First-principles data

RPBE on rescaled r²SCAN geometries run on Ti [P63/mmc], free-standing 1.78 nm thick (10-10) film, 14 atomic layers, both faces Ti-terminated and cut 0.85 Å above the next layer, 300 K, current along [0001] (remark: not checked against measurements; functionals differ widely on its moments) finished: ballistic conductance per unit width = 11.7 G₀/nm, ballistic conductance normalised to cross-sectional area = 0.503 ×10¹⁵ S/m², ballistic conductance per unit area normalised by its bulk value = 0.729, σ/σ_bulk (same constant τ) = 0.488, majority-spin fraction of the ballistic conductance = 55 %